Simulation summary

Formula & Space group & Case & Functional & Result \\
\hline
hexagonal MoP & - & (11-20) face, 8.1 Å thick film & DFT (PBE) & mean nearest-neighbor separation 2.419 angstrom; film thickness measured between the outermost atomic centers 6.750 angstrom; min. internuclear distance 2.387 angstrom \\
Cd$_{5}$Se$_{2}$Te$_{3}$ & Cm, monoclinic & (010) face, 6.9 Å thick film & DFT (PBE) & mean nearest-neighbor separation 2.700 angstrom; film thickness measured between the outermost atomic centers 5.067 angstrom; min. internuclear distance 2.620 angstrom \\
InGaNAs & R3m, rhombohedral & (11-20) face, 3.6 Å thick film & DFT (PBEsol) & mean nearest-neighbor separation 2.087 angstrom; film thickness measured between the outermost atomic centers 2.975 angstrom; min. internuclear distance 1.856 angstrom \\
Sb$_{2}$Se$_{2}$Te & R3m, rhombohedral & free-standing 2D crystal, N = 3 layers & PBE+D3(BJ) & mean nearest-neighbor separation 2.904 angstrom; distance between the outermost atomic planes 26.14 angstrom; mean interlayer distance 9.597 angstrom \\
W$_{3}$Mo$_{2}$ & C2/m, monoclinic & (100) face, 7.0 Å thick film & DFT (PBEsol) & mean nearest-neighbor separation 2.618 angstrom; film thickness measured between the outermost atomic centers 5.946 angstrom; min. internuclear distance 2.581 angstrom \\
3R-MoS$_{2}$ & - & free-standing 2D crystal, 1L & PBE+D3(BJ) & mean nearest-neighbor separation 2.402 angstrom; distance between the outermost atomic planes 3.135 angstrom; cell length a 3.152 angstrom \\
GaAlO3 & R3c & (11-20) surface, 7.4 Å film & DFT (PBE) & mean nearest-neighbor separation 1.858 angstrom; film thickness measured between the outermost atomic centers 6.953 angstrom; min. internuclear distance 1.770 angstrom \\
SbP & Aem2 & sheet, 1 layer & PBE+D3(BJ) & mean nearest-neighbor separation 2.458 angstrom; distance between the outermost atomic planes 2.453 angstrom; cell length a 3.702 angstrom; cell length b 5.074 angstrom \\
CoNbO$_{4}$ & C2/m, monoclinic & (100) face, 11.5 Å thick film & DFT (PBEsol) & mean nearest-neighbor separation 1.869 angstrom; film thickness measured between the outermost atomic centers 10.25 angstrom; min. internuclear distance 1.787 angstrom \\
VF$_{2}$ & P4$_{2}$/mnm, tetragonal & (001) face, 4.9 Å thick film & DFT (PBEsol) & mean nearest-neighbor separation 1.987 angstrom; film thickness measured between the outermost atomic centers 3.009 angstrom; min. internuclear distance 1.981 angstrom \\
WC-type MoN & P-6m2 & (11-20) surface, 10.0 Å film & DFT (PBEsol) & mean nearest-neighbor separation 2.116 angstrom; film thickness measured between the outermost atomic centers 8.398 angstrom; min. internuclear distance 2.060 angstrom \\
InBAs2 & R3m & (11-20) surface, 7.5 Å film & DFT (LDA) & mean nearest-neighbor separation 2.176 angstrom; film thickness measured between the outermost atomic centers 6.811 angstrom; min. internuclear distance 2.016 angstrom \\
L12 TiZn$_{3}$ & Pm-3m, cubic & (111) face, 11.1 Å thick film & DFT (PBEsol) & mean nearest-neighbor separation 2.677 angstrom; film thickness measured between the outermost atomic centers 8.846 angstrom; min. internuclear distance 2.631 angstrom \\
W & - & slab cut parallel to the (110) plane, thickness ≈ 11 Å, Ti substituted for the outermost W & DFT (PBE) & mean nearest-neighbor separation 2.725 angstrom; distance between the outermost atomic planes 8.887 angstrom; distance from a substituent to the closest unsubstituted atom of the slab 2.720 angstrom \\
CdZnNF & P3m1, trigonal & (11-20) face, 10.2 Å thick film & DFT (PBEsol) & mean nearest-neighbor separation 2.045 angstrom; film thickness measured between the outermost atomic centers 8.888 angstrom; min. internuclear distance 1.875 angstrom \\
ReRu3 & P63/mmc & (0001) surface, 4.3 Å film & DFT (PBE) & mean nearest-neighbor separation 2.515 angstrom; film thickness measured between the outermost atomic centers 2.011 angstrom; min. internuclear distance 2.515 angstrom \\
orthorhombic KO$_{4}$Cl & - & (001) face, 7.3 Å thick film & DFT (PBEsol) & mean nearest-neighbor separation 1.685 angstrom; film thickness measured between the outermost atomic centers 6.450 angstrom; min. internuclear distance 1.444 angstrom \\
ZrTi$_{2}$NbN$_{4}$ & R3m, rhombohedral & (11-20) face, 4.6 Å thick film & DFT (PBEsol) & mean nearest-neighbor separation 2.077 angstrom; film thickness measured between the outermost atomic centers 3.081 angstrom; min. internuclear distance 1.992 angstrom \\
RhCo & P63/mmc & (10-10) surface, 9.2 Å film & DFT (PBE) & mean nearest-neighbor separation 2.521 angstrom; film thickness measured between the outermost atomic centers 8.250 angstrom; min. internuclear distance 2.482 angstrom \\
Gd2BiO2 & I4/mmm & (101) surface, 7.4 Å film & DFT (PBEsol) & mean nearest-neighbor separation 2.396 angstrom; film thickness measured between the outermost atomic centers 5.906 angstrom; min. internuclear distance 2.125 angstrom \\
Cu3Au-type MnNi$_{3}$ & - & (111) face, 6.2 Å thick film & DFT (PBE) & mean nearest-neighbor separation 2.493 angstrom; film thickness measured between the outermost atomic centers 4.224 angstrom; min. internuclear distance 2.486 angstrom \\
W$_{2}$S$_{3}$Se & Pm, monoclinic & free-standing 2D crystal, 1L & PBE+D3(BJ) & mean nearest-neighbor separation 2.429 angstrom; distance between the outermost atomic planes 3.312 angstrom; cell length a 3.190 angstrom; cell length b 5.520 angstrom \\
Na$_{3}$Bi & Fm-3m, cubic & (110) face, 13.4 Å thick film & DFT (r2SCAN) & mean nearest-neighbor separation 3.183 angstrom; film thickness measured between the outermost atomic centers 11.25 angstrom; min. internuclear distance 3.082 angstrom \\
ZrO$_{2}$ & Pca2$_{1}$, orthorhombic & (100) face, 5.2 Å thick film & DFT (LDA) & mean nearest-neighbor separation 1.997 angstrom; film thickness measured between the outermost atomic centers 4.466 angstrom; min. internuclear distance 1.994 angstrom \\